With LAK ΔSCF on r2SCAN geometries, we obtain for a Hf atom (bonded to 7 O at 2.02 to 2.32 Å; bonded to the added O; 3.0 Å into the monoclinic HfO2(001) from the electrode's outer plane) at interstitial O (1.9 Å into the monoclinic HfO2(001) from the electrode's outer plane) in a stack of monoclinic HfO$_{2}$(001) film with Ti$_{3}$AlC(001) top and bottom electrodes (remark: atoms' shifts narrowly missed their lab check; one small model of the interface; the stack's own moments are left out; a final state screened by an electron from the metal, up to 1 eV under the poorly screened one; the oxide's binding energies are probably too high) a Hf 4f binding energy relative to gas-phase HfF$_{4}$ (solid referenced to the Fermi level, gas to the vacuum level) of -8.05 eV.